Simulation summary

Co2CsS2 (No. 139) by DFT (PBE) -> theoretical density 5.23 g/cc, energy relative to competing phases 27 meV atom⁻¹, cohesive energy (E_coh) 3.99 eV atom⁻¹, N(E_F) 0.82 per eV per atom
Sr(HSO4)2·H2O (No. 5) by r2SCAN+rVV10 -> theoretical density 2.67 g/cc, energy relative to competing phases 33 meV atom⁻¹, cohesive energy (E_coh) 4.35 eV atom⁻¹
NaCo2O4 (P-1) by r2SCAN+U -> theoretical density 4.52 g/cc, energy relative to competing phases -1 meV atom⁻¹
AuBaSi (No. 194) by r2SCAN meta-GGA -> theoretical density 7.38 g/cc, energy relative to competing phases 49 meV atom⁻¹, cohesive energy (E_coh) 4.04 eV atom⁻¹, N(E_F) 0.68 per eV per atom
ZrLi2TeO6 (No. 146) by r2SCAN meta-GGA -> theoretical density 5.09 g/cc, energy relative to competing phases -2 meV atom⁻¹, cohesive energy (E_coh) 5.12 eV atom⁻¹
FeK2F5 (No. 12) by r2SCAN+U -> theoretical density 3.19 g/cc, energy relative to competing phases -18 meV atom⁻¹ [experiment: FeK2F5 (orthorhombic, Pn2_1a, Pna21): density = 3.16 g/cm³ (measured density)]
CrTa3O6 (P63/mcm) by DFT (PBE) -> theoretical density 9.92 g/cc, energy relative to competing phases 203 meV atom⁻¹, cohesive energy (E_coh) 6.93 eV atom⁻¹, N(E_F) 0.04 per eV per atom
Cu(OH)F (copper hydroxyfluoride) (No. 33) by r2SCAN meta-GGA -> theoretical density 4.76 g/cc, energy relative to competing phases 26 meV atom⁻¹, cohesive energy (E_coh) 3.77 eV atom⁻¹
V6Ir6Be2Ge5 (P3m1), no spin by r2SCAN meta-GGA -> theoretical density 10.59 g/cc, cohesive energy (E_coh) 5.66 eV atom⁻¹
WTiBr6 (No. 84) by r2SCAN+U+rVV10 -> theoretical density 4.85 g/cc, energy relative to competing phases 25 meV atom⁻¹
Be2KF5 (No. 121) by r2SCAN+rVV10 -> theoretical density 2.02 g/cc, energy relative to competing phases 78 meV atom⁻¹, cohesive energy (E_coh) 5.02 eV atom⁻¹
Os6GaB3 (P-6m2), no spin by r2SCAN meta-GGA -> theoretical density 17.43 g/cc, cohesive energy (E_coh) 7.14 eV atom⁻¹, N(E_F) 0.30 per eV per atom
FeLiRb2As2 (No. 115) by r2SCAN+rVV10 -> theoretical density 4.24 g/cc, energy relative to competing phases 31 meV atom⁻¹, cohesive energy (E_coh) 2.89 eV atom⁻¹
CaPt4B4 (P42/n) by r2SCAN meta-GGA -> theoretical density 11.72 g/cc, cohesive energy (E_coh) 5.95 eV atom⁻¹, N(E_F) 0.268 per eV per atom
Nb5FeB2 (I4/mcm) by r2SCAN meta-GGA -> theoretical density 7.95 g/cc, cohesive energy (E_coh) 6.50 eV atom⁻¹, N(E_F) 0.573 per eV per atom
CsFeOSe (Ima2) by r2SCAN meta-GGA -> theoretical density 4.76 g/cc, energy relative to competing phases -10 meV atom⁻¹, cohesive energy (E_coh) 4.07 eV atom⁻¹
RhGe3AsP2 (Cm) by r2SCAN meta-GGA -> theoretical density 5.88 g/cc, energy relative to competing phases 26 meV atom⁻¹, cohesive energy (E_coh) 4.14 eV atom⁻¹
AgSr2Si2O7 (No. 113) by r2SCAN meta-GGA -> theoretical density 4.20 g/cc, cohesive energy (E_coh) 5.62 eV atom⁻¹
Sn2AcBr7 (No. 11) by r2SCAN+rVV10 -> theoretical density 5.39 g/cc, energy relative to competing phases 11 meV atom⁻¹, cohesive energy (E_coh) 3.56 eV atom⁻¹
BeNi8ThSi4 (No. 46) by r2SCAN meta-GGA -> theoretical density 8.11 g/cc, energy relative to competing phases 36 meV atom⁻¹, cohesive energy (E_coh) 5.30 eV atom⁻¹, N(E_F) 0.73 per eV per atom
TaTiN2 (No. 194) by r2SCAN meta-GGA -> theoretical density 10.59 g/cc, energy relative to competing phases 70 meV atom⁻¹, cohesive energy (E_coh) 7.14 eV atom⁻¹, N(E_F) 0.47 per eV per atom
MoCrKF6 (No. 119) by r2SCAN meta-GGA -> theoretical density 3.52 g/cc, cohesive energy (E_coh) 4.43 eV atom⁻¹
Sn2NiLi2 (No. 141) by r2SCAN meta-GGA -> theoretical density 5.73 g/cc, energy relative to competing phases -3 meV atom⁻¹, cohesive energy (E_coh) 3.20 eV atom⁻¹, N(E_F) 0.38 per eV per atom
LiCoGeO4 (Imma) by r2SCAN+U -> theoretical density 5.16 g/cc, energy relative to competing phases -53 meV atom⁻¹
MoNaO2 (No. 166) by r2SCAN+rVV10 -> theoretical density 6.04 g/cc, energy relative to competing phases 111 meV atom⁻¹, cohesive energy (E_coh) 5.07 eV atom⁻¹, N(E_F) 0.11 per eV per atom
Mn2SiO4 (manganese orthosilicate) (No. 70) by r2SCAN+U -> theoretical density 4.25 g/cc [experiment: Mn2SiO4 (olivine, Pnma): density = 4.1545 g/cm³ (298 K, X-ray diffraction)]
Ti4AlSnC2 (P-6m2) by r2SCAN meta-GGA -> theoretical density 5.22 g/cc, cohesive energy (E_coh) 5.89 eV atom⁻¹, N(E_F) 0.35 per eV per atom
rhombohedral cobalt hexafluorozirconate (No. 148) by r2SCAN+U -> theoretical density 3.64 g/cc, energy relative to competing phases 21 meV atom⁻¹
Ba4LiB3N6 (No. 229) by r2SCAN meta-GGA -> theoretical density 4.61 g/cc, energy relative to competing phases 14 meV atom⁻¹, cohesive energy (E_coh) 5.25 eV atom⁻¹ [experiment: density = 4.564 g/cm³ (cubic, X-ray density)]
Fe2ZrSi2 (No. 139), without spin polarization by r2SCAN meta-GGA -> theoretical density 6.34 g/cc, cohesive energy (E_coh) 5.35 eV atom⁻¹, N(E_F) 0.517 per eV per atom
ZnCuNaTe2 (No. 156) by DFT (PBE) -> theoretical density 5.08 g/cc, cohesive energy (E_coh) 2.56 eV atom⁻¹
CrMnI5 (No. 12) by r2SCAN+U -> theoretical density 4.76 g/cc, energy relative to competing phases 23 meV atom⁻¹